Computed values

We ran SOGGA on orthorhombic IrSi and found that its density of states within about 0.2 eV of the Fermi level is 0.445 states/eV per atom.